Calculated properties

When lead at the aluminum position (Pb_Al) in 2H-copper(I) aluminate [#194] (12.5% Pb substitution) is calculated with SOGGA (remark: doubtful), the computed widest gap in the density of states around EF is 0.297 eV.

We ran LDA+U on Na2PuCl6 [C2/m] and found that its maximum site-projected spin moment is 4.335 μB.